First-principles data

r2SCAN meta-GGA gives Mg2Si (space group Pnma) an elastic compliance constant s11 at T = 0 K of 10.2 1/TPa, an elastic compliance constant s22 at T = 0 K of 9.58 1/TPa, an elastic compliance constant s33 at T = 0 K of 8.39 1/TPa, an elastic compliance constant s12 at T = 0 K of -1.88 1/TPa, an elastic compliance constant s13 at T = 0 K of -1.50 1/TPa and an elastic compliance constant s23 at T = 0 K of -2.06 1/TPa.
r²SCAN+SOC gives conduction electrons in CuIrSiS₄ (space group Imma, #74) a (S²σ/τ)_max at T = 300 K subject to abs(S) ≥ 100 μV/K of 2.9 ×10¹⁰ W/(m K² s).
r2SCAN meta-GGA predicts that La₃NiPd₂Sn₃ (space group P-62m, #189) has a temperature coefficient of resistance (TCR) at 300 K of 0.35 % per K, an electrical resistivity at 77 K of 8.5 μΩ-cm, a 8 nm wire resistivity at 300 K along the best of three axes of 36 μΩ-cm, a current-weighted electron mean free path at 300 K of 14 nm, a Drude relaxation time at 300 K of 29 fs and a Wiedemann–Franz electronic thermal conductivity at 300 K of 17 W/m-K.
HSE06+SOC predicts that conduction electrons in Al₂SbAs (space group P-4m2, #115) has a S at carrier concentration 1e+18 cm⁻³ and T = 900 K of -482 μV K⁻¹, a S at carrier concentration 1e+19 cm⁻³ and T = 900 K of -294 μV K⁻¹ and a S at carrier concentration 1e+20 cm⁻³ and T = 900 K of -157 μV K⁻¹.
r²SCAN+rVV10 gives 2H-WS2 (space group P63/mmc) a phonon free energy at 50 K of 53 meV/atom, a phonon free energy at 100 K of 51 meV/atom, a phonon free energy at 200 K of 40 meV/atom, a phonon free energy at 298 K of 21 meV/atom, a phonon free energy at 600 K of -76 meV/atom and a phonon free energy at 1000 K of -262 meV/atom.
r²SCAN+U gives Ca₇NiIr₂O₁₂ (space group R32, #155) (at 300 K) a median mean free path Λ of thermal energy carriers of 15 nm, a median group velocity of heat-carrying phonons of 3.1 km/s and a median τ_ph (heat carriers) of 4.3 ps.
r2SCAN meta-GGA gives Be₂SnSiP₄ (space group I-4, #82) (at 300 K) a median mean free path Λ of thermal energy carriers of 510 nm, a median group velocity of heat-carrying phonons of 3.6 km/s and a median τ_ph (heat carriers) of 120 ps.
r²SCAN+SOC gives free holes in NaSr₃TaO₆ (space group R-3c, #167) a S at carrier concentration 1e+18 cm⁻³ and T = 300 K of 740 μV K⁻¹, a S at carrier concentration 1e+19 cm⁻³ and T = 300 K of 542 μV K⁻¹, a S at carrier concentration 1e+20 cm⁻³ and T = 300 K of 344 μV K⁻¹ and a S at carrier concentration 1e+21 cm⁻³ and T = 300 K of 154 μV K⁻¹.